Calculated properties

When In2Ga3P5 (space group I-4m2) is calculated with PBE, the volume is 23.0 Å³ per atom.